m-HfO2, beryllium-for-hafnium substitution, charge -1, spin 1/2, about C1 symmetry, nucleus: Hf with 7 O at 2.02 to 2.34 Å, 2.11 Å from the atom with the most spin; HSE06 (remark: this charge is never the stable one; the isotropic part lacks core polarization); ¹⁷⁷Hf principal hyperfine coupling constant (smallest in magnitude): -31.3 MHz; ¹⁷⁷Hf A-tensor eigenvalue of intermediate magnitude: -33.7 MHz; hafnium-177 hyperfine interaction tensor eigenvalue farthest from zero: -35.4 MHz